DFT results

* C1 Sc2 (P63mc): DFT-PBEsol theoretical band-gap energy 0.00 eV